First-principles data

Compound & Space group & Functional & Result \\
\hline
Sn2CaSrAs2 & P4mm & r2SCAN+rVV10 & quadrupole coupling size (Ca) 3.07 MHz; highest NQR line (Ca) 0.657 MHz \\
Ag2SrNa2As2 & R-3m & DFT (r2SCAN) & quadrupole coupling size (As) 52.4 MHz; highest NQR line (As) 26.2 MHz \\
GaBO3 & Pnma & DFT (r2SCAN) & quadrupole coupling size (B) 2.97 MHz; highest NQR line (B) 1.49 MHz \\
Sn2In2LaBa & P-3m1 & DFT (r2SCAN) & quadrupole coupling size (La) 20.5 MHz; highest NQR line (La) 4.40 MHz; field gradient Vzz (In) -2.47 ×10²¹ V/m²; field gradient's asymmetry (In) 0.00; quadrupole coupling size (In) 46.0 MHz; highest NQR line (In) 7.67 MHz \\
SiSeS & Ima2 & r2SCAN+rVV10 & quadrupole coupling size (S) 21.3 MHz; highest NQR line (S) 11.5 MHz \\
CoPt2Ge & Fmmm & DFT (r2SCAN) & quadrupole coupling size (Ge) 24.0 MHz; highest NQR line (Ge) 3.86 MHz \\
K2NaInBr6 & P21/c & r2SCAN+rVV10 & quadrupole coupling size (Na) 0.422 MHz; highest NQR line (Na) 0.220 MHz; field gradient Vzz (In) 1.25 ×10²¹ V/m²; field gradient's asymmetry (In) 0.59; quadrupole coupling size (In) 23.4 MHz; highest NQR line (In) 3.79 MHz \\
Ga2PtHf2 & P4/mbm & DFT (r2SCAN) & quadrupole coupling size (Ga) 12.3 MHz; highest NQR line (Ga) 7.01 MHz \\